1. decomposition of surface-bound RhCl(PF₃)₂ to surface-bound Rh(PF₃)₂ and Cl on Rh(211) with 7.3 coadsorbed CO per nm², 1.78 nm² surface supercell: harmonic transition-state theory on r2SCAN+rVV10//rev-vdW-DF2 (remark: the same calculation in rev-vdW-DF2 missed its lab check on clean surfaces' barriers; the slab's lower magnetic state isn't used; may be too fast, as any rise to the separated fragments isn't counted) log10 of the reaction probability per collision from the gas (300 °C, if the layer doesn't block it) 0.0
2. Ti-doped monoclinic Hf₀.₅Zr₀.₅O₂ (P21/c) with 12.5% of cation sites substituted, epitaxially strained to the (001) plane of the polar phase at -2% biaxial strain, in its own lowest-energy orientation, single Hf₁₄Zr₁₄Ti₄O₆₄ SQS: r2SCAN+rVV10 (remark: not checked against measurements) calculated band gap (counting any defect levels) 3.49 eV
3. α-cristobalite SiO2(101) with 4.9 F per nm², ligand transfer F* + HBr → Br* + HF, which hands Br to a top Si atom (originally bonded to 3 O and 1 F), 1.63 nm² cell: ωB97M-V//r2SCAN+rVV10 with a CCSD(T) cluster correction (remark: r2SCAN+rVV10 missed its lab check on barriers) activation barrier (from the adsorbed state) 2.12 eV, transition-state energy (relative to the separated reactants) 1.90 eV, reverse barrier (from the adsorbed products) 1.47 eV, overall barrier (largest rise from any state to a later one, desorption included) 2.12 eV
4. gaseous ZrF3(NH2), name: amidotrifluorozirconium: binary-encounter-Bethe (BEB) theory on G0W0 levels//ωB97X-D3(BJ) (remark: not checked against measurements) total electron-impact ionization cross section at 100 eV 10.1 Å², total electron-impact ionization cross section at 200 eV 8.94 Å², total electron-impact ionization cross section at 500 eV 5.74 Å², total electron-impact ionization cross section at 1000 eV 3.61 Å²
5. a-Ta₂O₅ with OH coverage of 4.7 nm⁻², C atom (in C2H3O2; bonded to 2 O and C) of reacted acetic acid (split into C2H3O2 (on Ta) and H (on O)), surface coverage 0.79 nm⁻²: HSE06 ΔSCF on r2SCAN+rVV10 geometries (remark: its lab check passed, but had no case like this; one small patch, and a learned potential made the glass; the surface is metastable, as it has a lower form; other products may be lower) core-level C 1s binding energy (from the vacuum level of the adsorbate-free surface, calibrated to one measured line) 293.52 eV
6. amorphous In-Ga-Zn oxide (In:Ga:Zn = 3:2:1), Zn atom (bonded to 4 O; 2.29 Å from the defect) at interstitial H (charge -1; as H on metal; nearest metals In at 1.9 Å, In at 1.9 Å, Zn at 2.3 Å, In at 2.7 Å and Ga at 3.3 Å): HSE06 on r2SCAN geometries (remark: such values missed their lab check; a learned potential made the glass; usually not the lowest form at this charge; the sign means little, as η is near 1) quadrupole coupling C_Q of ⁶⁷Zn -26.2 MHz
7. In₂O₃(111) (bixbyite, clean surface), Cl atom (in Cl2HSi; bonded to Si; Cl-Si 2.11 Å) of reacted SiHCl3 (split into Cl2HSi (on O) and Cl (on In)), surface coverage 0.56 nm⁻²: r2SCAN+rVV10 (remark: other products may be lower) height above the adsorbate-free surface's top heavy atom 1.6 Å
8. the reaction SiH4* → SiH3* + H* on Si-terminated tetragonal WSi2(112) precovered with 18.5 W per nm², 1.24 nm² cell: harmonic transition-state theory on RPBE//rev-vdW-DF2 (remark: an adsorbed state may be short-lived; the surface itself rearranges; the layer rearranges into a higher form than its reference, and a lower one may exist; the layer is metastable; only an estimate, as no saddle converged) log10 of the backward rate constant in s⁻¹ (300 °C, per site at unit coverages) 0.2
9. amorphous mixed oxide of indium, gallium and zinc in the atomic proportions 4:1:1, In atom (neighbours O at 2.06, 2.18, 2.20, 2.20 and 2.55 Å; H at 1.87 Å; nearest metal In at 3.14 Å; 1.87 Å from the defect) at an O vacancy holding two H (charge 0; as two H on metals; the missing O was bonded to 4 In; nearest metals In at 2.1 Å, In at 2.2 Å, In at 2.3 Å, In at 2.4 Å and Ga at 3.2 Å): HSE06 on r2SCAN geometries (remark: such values missed their lab check, which had only other elements; a learned potential made the glass) quadrupole coupling C_Q of ¹¹⁵In 248 MHz, field-gradient asymmetry η 0.44
10. InGaZnO₄ (IGZO) [#10], Hf-vacancy pair (Hf_In–v_Ga), ordered cation arrangement, at the In site with 6 O nearest neighbours, mean distance 2.19 Å, net magnetization 2 μB in charge state 0 and 1 μB in charge state -1: DFT-r2SCAN (remark: one charge is never the lowest (negative U); such values missed their lab check) relaxation energy (charge 0, from the geometry of charge -1) 0.42 eV, Huang Rhys factor (charge 0, from the geometry of charge -1) 11, effective phonon energy (charge 0, along the 0/-1 configuration coordinate) 21 meV, relaxation energy (charge -1, from the geometry of charge 0) 0.46 eV, Huang Rhys factor (charge -1, from the geometry of charge 0) 13, effective phonon energy (charge -1, along the 0/-1 configuration coordinate) 21 meV
11. WO₃(001) (monoclinic, initially bare) after O → S substitution at 5.5 nm⁻², surface unit cell of 1.08 nm²: r2SCAN+rVV10 (remark: from a provisional projection) mean ICOHP of the intact back bonds to O before the modification (surface W bonded to 1 S of the added atoms) -6.54 eV, mean ICOHP of the intact back bonds to O after the modification (surface W bonded to 1 S of the added atoms) -6.55 eV
12. p(2×2)-O/Ir(111) (0.25 ML, fcc hollow), N atom (bonded to 2 C and Hf; N-C 1.45 Å, N-Hf 2.09 Å) of intact adsorbed HfCp(NMe2)3, surface coverage 0.98 nm⁻²: r2SCAN ΔSCF on r2SCAN+rVV10 geometries (remark: not checked against measurements) initial-state part of the N 1s shift (relative to N bonded to 2 C and Hf in gaseous HfCp(NMe2)3, a mean over 3 such atoms, after adding the adsorbate-free surface's work function) 1.58 eV
13. individual V atom on an uncovered GaN(101̄0) substrate: transition-state theory on HSE06//r2SCAN+rVV10 with r2SCAN+rVV10's prefactor (remark: the same calculation in r2SCAN+rVV10 missed its lab check on barriers; the adatom is metastable, as it's lower once it enters or rearranges the surface; assumes that the spin changes freely along the path; functionals disagree on its spin) rate per path of hopping in the second easiest direction (25 °C) 6.1e-19 s⁻¹, rate per path of hopping in the second easiest direction (100 °C) 1.3e-12 s⁻¹, rate per path of hopping in the second easiest direction (250 °C) 2.1e-05 s⁻¹, rate per path of hopping in the second easiest direction (400 °C) 0.21 s⁻¹
14. beta-gallium oxide [#12], Li-Zr pair (Li_Ga–Zr_Ga), charge +1, spin 1, on the Ga site with 4 O at a mean 1.84 Å and the Ga site with 6 O at a mean 2.00 Å, about C1 symmetry, nucleus: Ga with 4 O at 1.81 to 1.89 Å, 3.54 Å from the atom with the most spin: PBEsol on HSE06 geometries (remark: the isotropic part lacks core polarization) isotropic ⁶⁹Ga hyperfine coupling a -36.2 MHz, axial ⁶⁹Ga hyperfine coupling b (A∥ = a + 2b) 0.72 MHz
15. decomposition of surface-bound HCOOH to surface-bound CHOH and O on Mo(110) with 4.5 coadsorbed N(CH₃)₂ per nm², 1.12 nm² surface supercell: rev-vdW-DF2 (remark: this method missed its lab check on clean surfaces' barriers; the layer rearranges into a higher form than its reference, and a lower one may exist; any barrier to entering the layer is left out) energy of the transition state relative to the gas-phase reactant -0.65 eV
16. clean AlAs(110) slab, reaction Zn (adatom) + Al (top layer) → Zn (top layer) + Al (adatom) (incorporation of an adatom), 1.36 nm² surface cell: HSE06-D3(BJ)//r2SCAN+rVV10 (remark: not checked against measurements) incorporation energy (negative if favourable) 0.11 eV